{"compound": "rhombohedral ordered Ga0.4Al0.6", "space_group": "R-3m", "method": "r2SCAN+SOC", "density of states within about 0.4 eV of the Fermi energy [states/eV per atom]": 0.338}
{"compound": "HfZr5Cu10", "space_group": "I4/mmm", "method": "BLYP", "density of states within about 0.4 eV of the Fermi energy [states/eV per atom]": 0.644}
{"compound": "hexagonal intermetallic CaMg6Zn6", "space_group": "P6/mmm", "method": "HSE", "density of states within about 0.4 eV of the Fermi energy [states/eV per atom]": 0.260}
{"compound": "orthorhombic zirconium nitride Zr3N2", "space_group": "Immm", "method": "GGA-PBEsol", "density of states within about 0.4 eV of the Fermi energy [states/eV per atom]": 0.447}
{"compound": "rhombohedral intermetallic TaNb5Co7", "space_group": "R3m", "system": "niobium-site tin (site 5 of 5), dopant: Sn, 20%", "method": "HSE", "remark": "doubtful: the cell isn't fully relaxed", "density of states within about 0.4 eV of the Fermi energy [states/eV per atom]": 0.546, "spin polarisation near the Fermi level [%]": -3.40, "net magnetic moment of the simulation cell (spin only) [μB]": 15.08, "largest single-site spin moment (m_max) [μB]": 2.138}
{"compound": "hexagonal intermetallic AuCu2", "space_group": "P63/mmc", "system": "neutral copper vacancy defect (6-fold site), 36-site supercell", "method": "r²SCAN", "density of states within about 0.4 eV of the Fermi energy [states/eV per atom]": 0.299}
{"compound": "Y2ScInO", "space_group": "P4/mmm", "method": "vdW-DF-cx", "density of states within about 0.4 eV of the Fermi energy [states/eV per atom]": 0.680}
{"compound": "tetragonal vanadium tantalum silicide VTa2Si2", "space_group": "P4/mbm", "method": "mBEEF", "density of states within about 0.4 eV of the Fermi energy [states/eV per atom]": 0.565}
{"compound": "Sc2ZrGaN", "space_group": "P4/mmm", "method": "HSE12s+SOC", "density of states within about 0.4 eV of the Fermi energy [states/eV per atom]": 0.439}
{"compound": "tetragonal USbTe", "space_group": "P4/nmm", "system": "neutral antimony-on-tellurium antisite, 24-site supercell", "method": "r²SCAN", "density of states within about 0.4 eV of the Fermi energy [states/eV per atom]": 0.967, "spin polarisation near the Fermi level [%]": 75.86, "net magnetic moment of the simulation cell (spin only) [μB]": 20.33, "largest single-site spin moment (m_max) [μB]": 2.543}
{"compound": "hexagonal intermetallic WMoIr3Co3", "space_group": "P-6m2", "method": "r²SCAN", "density of states within about 0.4 eV of the Fermi energy [states/eV per atom]": 0.571, "spin polarisation near the Fermi level [%]": -4.92, "largest single-site spin moment (m_max) [μB]": 1.438}
{"compound": "monoclinic Si6GeSn5", "space_group": "Cm", "system": "tin-site bismuth (site 3 of 5), 1/15 substitution", "method": "r2SCAN+SOC", "density of states within about 0.4 eV of the Fermi energy [states/eV per atom]": 0.155}
{"compound": "hexagonal hafnium germanide Hf5Ge3", "space_group": "P63/mcm", "method": "vdW-DF3-opt1", "density of states within about 0.4 eV of the Fermi energy [states/eV per atom]": 0.514}
{"compound": "tetragonal LaMn2GeSi", "space_group": "I4mm", "method": "HSE", "density of states within about 0.4 eV of the Fermi energy [states/eV per atom]": 0.272, "spin polarisation near the Fermi level [%]": -35.49, "largest single-site spin moment (m_max) [μB]": 4.236}
{"compound": "HfCuGaAl", "space_group": "Pmmm", "system": "In substituting for Ga, 1 in 8", "method": "r²SCAN", "density of states within about 0.4 eV of the Fermi energy [states/eV per atom]": 0.336}
{"compound": "cubic iridium rhodium copper silicide IrRhCuSi", "space_group": "F-43m", "system": "copper-site palladium, 1/8 substitution", "method": "HSEsol", "density of states within about 0.4 eV of the Fermi energy [states/eV per atom]": 0.284}
{"compound": "Sr2Ag4SnGe3", "space_group": "P-4m2", "method": "r²SCAN", "density of states within about 0.4 eV of the Fermi energy [states/eV per atom]": 0.399}
{"compound": "tetragonal intermetallic RhSn2", "space_group": "I4/mcm", "system": "rhodium-site hafnium, 1/8 substitution", "method": "r²SCAN", "density of states within about 0.4 eV of the Fermi energy [states/eV per atom]": 0.389}
{"compound": "tetragonal intermetallic ScNbPd14", "space_group": "P4/mmm", "system": "palladium-site platinum (site 2 of 5), 1/28 substitution", "method": "HSE", "density of states within about 0.4 eV of the Fermi energy [states/eV per atom]": 0.581}
{"compound": "Ba3ZrRu2O9", "space_group": "P63/mmc", "system": "Cr substituting for Ru, 1 in 4", "method": "MS0", "density of states within about 0.4 eV of the Fermi energy [states/eV per atom]": 0.403, "spin polarisation near the Fermi level [%]": 3.92, "net magnetic moment of the simulation cell (spin only) [μB]": 2.183, "largest single-site spin moment (m_max) [μB]": 2.461}
{"compound": "hexagonal tantalum tungsten nitride Ta2WN3", "space_group": "P-6m2", "method": "HSE", "density of states within about 0.4 eV of the Fermi energy [states/eV per atom]": 0.286}
{"compound": "P-Ti3AlC", "system": "carbon-site germanium, 1/8 substitution", "method": "r²SCAN", "density of states within about 0.4 eV of the Fermi energy [states/eV per atom]": 0.711}
{"compound": "trigonal intermetallic Co8NiAg", "space_group": "P3m1", "system": "cobalt-site platinum (site 5 of 8), dopant: Pt, 12.5%", "method": "PBEsol+SOC", "density of states within about 0.4 eV of the Fermi energy [states/eV per atom]": 0.963, "net magnetic moment of the simulation cell (spin only) [μB]": 12.8, "largest single-site spin moment (m_max) [μB]": 1.803, "largest orbital moment magnitude on any atom [μB]": 0.094}
{"compound": "trigonal intermetallic MoRu6Co3", "space_group": "P3m1", "method": "OFR2", "density of states within about 0.4 eV of the Fermi energy [states/eV per atom]": 1.004, "spin polarisation near the Fermi level [%]": -11.43, "largest single-site spin moment (m_max) [μB]": 1.499}
{"compound": "monoclinic scandium nickel phosphide Sc3Ni7P4", "space_group": "C2/m", "system": "neutral nickel vacancy defect (site 1 of 4), 28-site supercell", "method": "DFT-LDA", "density of states within about 0.4 eV of the Fermi energy [states/eV per atom]": 0.619}
{"compound": "trigonal Si3C", "space_group": "P-3m1", "system": "silicon-site arsenic (next to 1 C), dopant: As, 4.17%", "method": "OFR2", "density of states within about 0.4 eV of the Fermi energy [states/eV per atom]": 0.193}
{"compound": "MgScZr2", "space_group": "Pmm2", "system": "neutral Zr vacancy (next to 2 Mg, 4 Sc and 6 Zr), 32-atom cell", "method": "HSE", "density of states within about 0.4 eV of the Fermi energy [states/eV per atom]": 0.839}
{"compound": "monoclinic intermetallic Ba2CaPt7Al2", "space_group": "C2/m", "system": "aluminum-site gallium, 1/6 substitution", "method": "GGA-PBEsol", "density of states within about 0.4 eV of the Fermi energy [states/eV per atom]": 0.388}
{"compound": "As3Se4", "system": "arsenic-site antimony (site 1 of 2) in a sheet, 1/12 substitution", "method": "r²SCAN", "remark": "doubtful", "density of states within about 0.4 eV of the Fermi energy [states/eV per atom]": 0.364}
{"compound": "trigonal tantalum boride TaB2", "space_group": "P-3m1", "system": "tantalum-site yttrium, 1/18 substitution", "method": "HSE", "density of states within about 0.4 eV of the Fermi energy [states/eV per atom]": 0.265}
{"compound": "Ti6PdIn", "space_group": "Pm-3", "system": "Pt substituting for Pd, 1 in 4", "method": "rVV10", "density of states within about 0.4 eV of the Fermi energy [states/eV per atom]": 1.369}
{"compound": "tetragonal intermetallic Mo3Pt2Cu3", "space_group": "P-4m2", "system": "neutral molybdenum-on-copper antisite (next to 4 Cu, 4 Mo and 4 Pt), 32-site supercell", "method": "GGA-PBEsol", "density of states within about 0.4 eV of the Fermi energy [states/eV per atom]": 0.648}